Computed values

DFT-r2SCAN gives Au1 Ca1 F7 (P-1) a mass density of 5.11 g/cm3, a ΔE vs. competing phases of -30 meV/atom and a cohesive energy of 3.40 eV/atom.

DFT-r2SCAN gives Cl3 Sc2 (C2/m) a mass density of 2.79 g/cm3 and a cohesive energy of 4.40 eV/atom.

DFT-r2SCAN gives Ca1 F6 Zr1 (Cmme) a mass density of 3.98 g/cm3 and a cohesive energy of 5.76 eV/atom.

r2SCAN+rVV10 predicts that Br2 F1 Mo1 (Pmmn) has a mass density of 4.70 g/cm3 and a cohesive energy of 3.74 eV/atom.

DFT-r2SCAN gives Al1 Fe2 Si1 (Fm-3m) a mass density of 6.48 g/cm3, a ΔE vs. competing phases of 31 meV/atom, a cohesive energy of 4.64 eV/atom and a N(EF) of 0.63 per eV per atom.

DFT-PBE gives TaVGeC (P63mc) a mass density of 9.97 g/cm3, a ΔE vs. competing phases of 11 meV/atom, a cohesive energy of 6.76 eV/atom and a N(EF) of 0.45 per eV per atom.

DFT-r2SCAN predicts that Co4 Li1 Mg1 Y4 (P4/mbm) has a mass density of 4.97 g/cm3, a cohesive energy of 3.87 eV/atom and a N(EF) of 0.452 per eV per atom.

DFT-r2SCAN gives double perovskite Ca3WO6 a mass density of 5.18 g/cm3, a ΔE vs. competing phases of 8 meV/atom and a cohesive energy of 6.19 eV/atom.